Calculated properties

Formula, Space group, Functional, dNN(Ru–O) [Å], dNN(Lu–O) [Å]
Lu₃RuO₇, "Amm2, orthorhombic", r2SCAN, 1.90, 2.16